We ran r²SCAN on neutral interstitial H in 1T-chromium ditelluride (supercell of 27 atoms) (remark: doubtful) and found that its net spin moment of the cell is 23.23 μB.

When S replacing N (4-fold site) in orthorhombic K2BC3N3 in No. 43 (substituted fraction x = 1/12) is calculated with r2SCAN+D4, the net spin moment of the cell is 1 μB and the largest spin moment on one atom is 0.320 μB.

When Ag replacing Zr in monoclinic zirconium trisulphide in No. 11 (25% Ag-doped) is calculated with LDA (remark: doubtful), the net spin moment of the cell is 0.413 μB and the largest spin moment on one atom is 0.075 μB.

We ran GGA-PBEsol on Cd replacing Cr in monoclinic CrMnF5 in No. 15 (25% Cd-doped) and found that its net spin moment of the cell is 28 μB and its largest spin moment on one atom is 4.079 μB.